Calculated properties

compound, symmetry, case, functional, remark, result
Hf2Ta3NbC6, Pm, -2% biaxial strain in the (001) plane, MACE-MPA-0 (machine-learned potential), -, strain energy 19.86 meV atom⁻¹; mean in-plane stress σ_∥ (positive = tensile) -14.15 GPa
ordered Hf0.5Ti0.5Si, "P21/m, monoclinic", "ε_biax = +1.6% in the (001) plane, all other strains zero", DFT-PBEsol, doubtful, strain energy 8.839 meV atom⁻¹